Calculated properties

According to HSE06-D3(BJ)//r²SCAN+rVV10, the reaction La-O-H* + InMe3 → La-O-InMe2* + CH4 (next cycle's ligand exchange; following O-H* + LaCp3 → O-La(C5H5)2* + CpH and then O-La(C5H5)2* + H2O → O-La(C5H5)(OH)* + CpH and then O-La(C5H5)(OH)* + H2O → O-La(OH)2* + CpH; the grafted La is bonded to two O and two OH of the surface) on α-cristobalite SiO2(101) surface with 4.9 single silanol groups/nm² (1.63 nm² supercell) (remark: the reference surface relaxed to a lower form; the starting fragment isn't quite the equation's) has a vacuum-aligned lowest empty level of the slab after reaction and purge of any gaseous product of -1.32 eV.

According to HSE, Al_In with added F near the a-HfO2/a-In2O3 interface (3.0 Å into the a-In2O3 from interface 1) (remark: one site in one model; not checked against measurements) has a ΔE of the passivation reaction with F2 molecules as reference, E_F = midgap of a-In2O3 (ΔE < 0 exothermic) of -1.87 eV and a defect passivation energy using HF precursor, 1/2 H2 released, mid-gap Fermi level of amorphous In2O3 (negative = energy released) of 1.04 eV.

At the r²SCAN level, Ti diffusion along the (21-31) twin boundary in hcp Ru (remark: this method missed its lab check; may depend on the cell's width) shows an E_m of the Ti interstitial/interstitialcy along [-12-1-3] of 1.27 eV and a migration barrier of the Ti interstitial or interstitialcy (in the plane, perpendicular to [-12-1-3]) of 1.54 eV.

According to r²SCAN on HSE06 geometries, a rhodium dopant on a zirconium site (RhZr) in monoclinic ZrO2 (charge 0, spin 1/2, about C1 symmetry, nucleus: O with 1 Rh at 2.07 Å and 3 Zr at 2.17 to 2.29 Å, 2.07 Å from the atom with the most spin) has a C_Q(¹⁷O) of -4.27 MHz and a local spin population from Voronoi analysis of 0.016 electrons.

According to r²SCAN on HSE06 geometries, a pair made of an indium dopant on a hafnium site and an indium dopant on a hafnium site (InHf–InHf) in baddeleyite-type HfO2 (charge -1, spin 1/2, about C1 symmetry, nucleus: O with 2 Hf at 2.01 to 2.13 Å and 1 In at 2.11 Å, 2.78 Å from the atom with the most spin) (remark: this charge is never the stable one) has a C_Q(¹⁷O) of -2.18 MHz and a local spin population from Voronoi analysis of 0.063 electrons.

According to ωB97M-V//ωB97X-D3(BJ), the gas-phase oxidative addition of CH3CH2I to RhCl3 to form Rh(C2H5)Cl3I (remark: this method missed its lab check on activation energies; a ground state's spin is unsure; backside and radical paths weren't searched) has a H(TS) − H(separated reactants) at 298 K on the triplet (S = 1) surface of 39.3 kJ/mol.

According to r²SCAN+rVV10 + harmonic transition-state theory on rescaled rev-vdW-DF2 geometries and vibrations, outward diffusion of P at the Si-terminated tetragonal MoSi2(112) surface (1.2 P atoms/nm², from its most stable site up to 2.15 Å deep to that on the surface) (remark: not checked against measurements; a host atom moved far off its site; metastable, as a structure with a displaced host atom lies over 1 eV lower; the saddle leads to a state with a displaced host atom) has a log₁₀ rate constant (s⁻¹) at 200 °C of 12.3, a log₁₀ rate constant (s⁻¹) at 300 °C of 12.4 and a log₁₀ rate constant (s⁻¹) at 400 °C of 12.5.

At the ωB97M-V/SMD//B3LYP-D4 level, the aqueous oxidation of the Si-H bond of Si(OSiH3)2(SiH3)-H (a cluster model of silicon's native oxide) by H2O2 with HF (3 further explicit waters, etchant at 1 mol/L, its parts already together, multistep oxidation) (remark: this method missed its lab check; in ωB97M-V/SMD it lies below a neighboring minimum, so is no barrier from that side) shows a Gibbs energy of activation for TS1 measured from the separated reactants (Si-O formation and H transfer, 25 °C) of 63.5 kJ/mol.

According to r²SCAN, a pair made of a tantalum dopant on a hafnium site and a lanthanum dopant on a hafnium site (TaHf–LaHf) in ordered Hf0.5Zr0.5O2 in Pc (chemically ordered alloy, most stable configuration at every charge state) (remark: the supercell may bias an open shell's anisotropy; not checked against measurements) has a rate of change of the formation energy with equibiaxial tensile strain in (001), charge -1, Fermi level at the top of the valence band of -217 meV/% and a strain derivative of the defect formation energy under uniaxial tension along [100], charge state -1, Fermi level at the VBM of -35 meV/%.

According to HISS, interstitial H in amorphous In-Ga-Zn oxide (In:Ga:Zn = 5:1:3) (168-atom sample no. 6, Fermi level at the conduction band minimum, against ½H2) (remark: a learned potential made the glass; not checked against measurements) has a ΔE_f of the most stable configuration among the sites, q = +1 of -1.30 eV and a most-stable-site formation energy (charge -1, only hydridic H counted at -1) of 0.64 eV.

At the r²SCAN level, a pair made of a zinc dopant on an aluminum site and a sulfur dopant on a nitrogen site (ZnAl–SN) in wurtzite AlN in P6_3mc (lowest-energy structure taken separately for each charge) (remark: not checked against measurements) shows a transition level ε(+/0) measured from the VBM of 0.06 eV, a rate of change with pressure of E_T − E_V for the (+1/0) level of 0 meV/GPa and a d[E_C − ε(+1/0)]/dP of 42 meV/GPa.

According to a mean-field microkinetic model on optB88-vdW//rev-vdW-DF2 (worse than guessing on published processes), thermal Rh ALD on Rh(100) using Rh(EtCp)(chd) and N2H4 (doses: 10 Pa for 2 s then 100 Pa for 10 s, with 5 s purges, chd: 1,3-cyclohexadiene) (remark: this model missed its lab check; the model has no sink for the precursor's carbon, so any that stays limits growth; no growth of Rh, with solid C favoured; that may be false, as this functional puts deposition too far uphill) has a net Rh growth per cycle at 100 °C of 0.00 atoms/nm², a net Rh growth per cycle at 200 °C of 0.00 atoms/nm² and a net Rh growth per cycle at 300 °C of 0.00 atoms/nm².

According to r²SCAN, an In vacancy near the pseudomorphic In0.5Ga0.5As/InP(001) interface (In0.5Ga0.5As side of interface 1, depth 2.2 Å, 4 As first neighbours) (remark: one site in one model; one charge is only metastable; the defect moves or rebonds away from this site; not converged with the cell's size; the same calculation in HSE06 missed its lab check) has an E_t − E_v (+1/0), In0.5Ga0.5As of 0.47 eV.

At the LAK on r²SCAN geometries level, an O atom (bonded to 1 In and 2 Ga; 3.17 Å from the defect) at interstitial H (charge -1; as a hydroxyl; nearest metals Ga at 2.5 Å, Ga at 2.6 Å, In at 2.6 Å, Ga at 2.8 Å and In at 2.8 Å) in amorphous In-Ga oxide (In:Ga = 1:2) (remark: such values missed their lab check; a learned potential made the glass; metals trap two of the electrons, and in HSE06 such forms are almost never as stable as charge +1; includes a lasting rearrangement of the glass) shows a ¹⁷O quadrupolar coupling constant C_Q of 5.16 MHz.

According to RPBE on r²SCAN geometries, an iridium dopant on a tantalum site (IrTa) in tetragonal tantalum nitride (Ta4N3) in I4/mmm (rocksalt superstructure with ordered vacancies, minimum over the inequivalent sites) (remark: not checked against measurements) has a dissolution energy of Ir with elemental bulk Ir and Ta as reference states of 2.40 eV.

At the r²SCAN level, N transport along the Σ7 symmetric tilt grain boundary of fcc Ir (boundary plane (321), tilt axis [-111]) (remark: this method missed its lab check) shows a ΔE_seg (reference: most stable solute site in bulk Ir, negative = segregation favored) of -1.08 eV.

According to PBEsol on r²SCAN geometries, P on Ru's site in amorphous Ru50Ti50 (mean over sites) (remark: not checked against measurements; a learned potential made the glass) has a substitution energy relative to bulk P and bulk Ru of -1.57 eV.

At the PBEsol on r²SCAN geometries level, an extra Mg atom in amorphous WSi2 (relaxed from the largest voids, mean over sites) (remark: not checked against measurements; a learned potential made the glass) shows an E_sol (ref. bulk Mg) of 0.01 eV.

According to HSE, Al vacancy close to the Al0.25Ga0.75N(0001)/Al2O3 interface (0.8-Å depth in Al0.25Ga0.75N relative to interface 1, (0001) (Ga-polar) Al0.25Ga0.75N face adjoining Al2O3, bonded to 3 N plus 1 O atoms) (remark: one site in one model; includes a wider rearrangement of the stack; not converged with the cell's size; a broken-symmetry spin state; this method missed its lab check) has a Hubbard U of the defect level, U_eff, with q = +1 as the middle charge state of 0.83 eV and a Hubbard U of the defect level, U_eff, with q = 0 as the middle charge state of -1.40 eV.

At the DD-RSH-CAM level, a gold interstitial defect (Au_i) in rocksalt PbSe (remark: a lower state may be missing; this method missed its lab check) shows a highest stable defect charge state of 1 e and a lowest stable charge state of 0.00 e.

According to ωB97M-V//ωB97X-D3(BJ), the gas-phase dissociative electron attachment e⁻ + Zr(NMe2)3(OSiH3) → Zr(NMe2)3⁻ + SiH3O (remark: not checked against measurements) has a 0 K thermochemical threshold energy of 5.79 eV.

At the PBEsol at r²SCAN's lattice level, a pair made of a silicon dopant on an aluminum site and a calcium dopant on a lanthanum site (SiAl–CaLa) in rhombohedral LaAlO3 in R-3c (q = 0, point group C1) shows an average Si–O bond length over 6 bonds to the defect Si of 1.820 Å.

According to rev-vdW-DF2, the reaction Ti(N(CH3)2)4* + H* → Ti(N(CH3)2)3* + HN(CH3)2* on Si/Ti-terminated C54-TiSi2(131) (axes a < b < c) (remark: this method missed its lab check; only an estimate, as no saddle converged) has an activation barrier with respect to the separately adsorbed reactants of 0.84 eV.

According to TASK on r²SCAN geometries, SnO2 (P42/mnm) with Br on 1.04% of the O sites (5.7×10²⁰ cm⁻³) (periodic array of neutral dopants, at the undoped r2SCAN lattice, site symmetry mm2, no spin-orbit coupling) (remark: not checked against measurements; another form is close in energy, and other methods may prefer it) has a shift of the valence band maximum on doping, referenced to the host atomic cores of -0.004 eV, an unfolded spectral weight of the valence band maximum of 96 %, a proportion of the VBM wavefunction residing on Br of 1.4 %, an energy shift of the bottom of the conduction band on doping, with the cores of the host atoms lined up of -0.038 eV, a spectral weight P_Km(k) of the conduction band edge state of 98 % and a Br contribution to the conduction band minimum of 0.6 %.

According to r²SCAN+rVV10//rev-vdW-DF2, the elementary step Si3H8* → SiH3SiH2SiH2* + H* on NiSi2(111) (Si termination) with CO pre-adsorbed at 7.8 per nm² (surface cell area 1.15 nm²) (remark: the same calculation in rev-vdW-DF2 missed its lab check on clean surfaces' barriers; the layer has a lower arrangement that the search missed; the surface itself rearranges; counts from the reactant's rearranged layer; the top may be too high, as its layer is in a higher form than the reactant's; the layer is metastable; it binds differently on the clean surface) has a change in transition-state energy from the clean surface, with both energies relative to the gas of -0.03 eV.

According to r²SCAN, interstitial H next to interstitial O in β-Ga2O3 in C2/m (net spin 0 μB at charge +1 and 1 μB at charge 0) (remark: a lower electronic state was found; one charge is never the lowest (negative U); one vibration describes it poorly; such values missed their lab check) has a Huang-Rhys parameter for charge state +1, from the relaxed geometry of charge state 0 of 61, a 1D effective phonon energy ħΩ, charge +1, +1/0 CCD of 36 meV and a 1D effective phonon energy ħΩ, charge 0, +1/0 CCD of 41 meV.

At the RPBE level, Y at the Σ17 (530)[001] symmetric tilt boundary in bcc Mo (one segregated atom for every 0.87 nm² of boundary) (remark: only its sign in r2SCAN was checked against measurements) shows a Rice-Wang embrittlement energy per solute atom, signed negative for embrittlers and positive for cohesion enhancers, solute not redistributed after cleavage of -1.11 eV.

According to HSE, a pair made of a substitutional germanium impurity and a substitutional aluminum impurity (GeC–AlC) in cubic C in Fd-3m (lowest-energy structure taken separately for each charge) (remark: the pair may not be bound) has a transition level ε(+/0) measured from the VBM of 2.58 eV, a rate of change with pressure of E_T − E_V for the (+1/0) level of 12 meV/GPa and a d[E_C − ε(+1/0)]/dP of -6 meV/GPa.

At the DD-r²SCAN level, Ga on Al's site next to Hf on Al's site in theta-Al2O3 in C2/m (in its lowest form at each charge) (remark: not checked against measurements) shows a lowest principal elastic dipole moment at charge -1 and E_F = E_v (positive sign: defect expands the lattice) of 11.3 eV, an intermediate principal double-force moment of the defect (elastic dipole, positive = expansive), charge -1, Fermi level at the top of the valence band of 15.3 eV and a highest elastic dipole principal value for the defect with charge -1, Fermi level at the top of the valence band (expansion positive) of 30.3 eV.

At the HSE level, interstitial C near the interface of nitrided SiO2 on 4H-SiC(11-20) (a-SiO2, distance to interface 2 = 5.3 Å, q = +2: bonds to 1 O + 1 Si, q = -1: bonds to 1 O + 2 Si) (remark: one site in one model; one charge is only metastable; includes a wider rearrangement of the stack; this method missed its lab check) shows a thermodynamic transition level ε(+1/0) relative to the 4H-SiC valence band maximum of -0.12 eV, a +1/0 transition level below the CBM of 4H-SiC of 3.25 eV, an ε(+1/0) − E_VBM, a-SiO2 of 2.45 eV, an energy from the +1/0 transition level up to the amorphous SiO2 CBM of 5.02 eV, a thermodynamic transition level ε(0/-1) relative to the 4H-SiC valence band maximum of 3.43 eV and a 0/-1 transition level below the CBM of 4H-SiC of -0.29 eV.

According to r²SCAN molecular dynamics, the recoil ejection of Si from the surface of clean Si0.5Ge0.5(100) p(2x2) slab with tilted dimers (kick along the outward normal to the Si atom, which has 3 Si-Ge and 1 Si-Si bonds to the surface and lies 1.55 Å below the highest atom, 1.22 nm² cell at 0 K, one trajectory after a recoil of 9.686 eV) has a ΔE_pot(t = 61.34 fs) of 6.21 eV, a ΔE_pot(t = 75.01 fs) of 6.85 eV, a ΔE_pot(t = 94.04 fs) of 7.48 eV and a ΔE_pot(t = 116.33 fs) of 7.94 eV.

At the rev-vdW-DF2 level, a PtSSe (S-Pt-Se from the bottom) on PtS2 bilayer midway between AbC AbC and AbC BcA stacking (stacking listed bottom to top, anions in uppercase, layers strained to a common in-plane lattice constant) (remark: not checked against measurements; sensitive to the choice of valence shells) shows a bilayer energy minus that of the AbC AbC stacking sequence of 68.75 meV per unit cell and a van der Waals gap (distance between facing atomic planes) of 2.933 Å.